Nb3VAu2 (P1) by HSE06 hybrid DFT (remark: doubtful: it includes the strain energy of another functional's geometry) → energy relative to the ordered Amm2 structure 11.23 meV atom⁻¹
Mo$_{2}$Nb$_{4}$Si$_{3}$Ge (Immm) by vdW-DF3-opt2 (remark: doubtful: it includes the strain energy of another functional's geometry) → energy relative to the ordered Amm2 structure -1.016 meV atom⁻¹
Sc2InGaN4 (Ima2) by WC (remark: doubtful: it includes the strain energy of another functional's geometry) → energy relative to the ordered Amm2 structure -16.31 meV atom⁻¹
B$_{2}$PN (Cmm2), Pmm2 order with 67% unlike pairs by GFN1-xTB (tight binding) → energy relative to the ordered Amm2 structure 11.79 meV atom⁻¹